Computed values

According to HSE06, AlSiCN (space group P3m1, no. 156) (+3% biaxial strain parallel to (11-20)) has a calculated E_g^dir of 4.651 eV. According to r2SCAN, BaLaH5 (space group C2/c, no. 15) has a lowest Γ-point phonon frequency excluding acoustic modes (imaginary reported as negative) of -251.5 cm^-1. According to r2SCAN, CsKAg2Te2 (space group P-3m1, no. 164) (remark: doubtful) has a static dielectric constant κ of 9.6. According to r2SCAN, Cs2SI4Br2 (space group I4/mmm, no. 139) (remark: doubtful) has a directionally averaged hole effective mass (harmonic mean) of 0.741 m_e.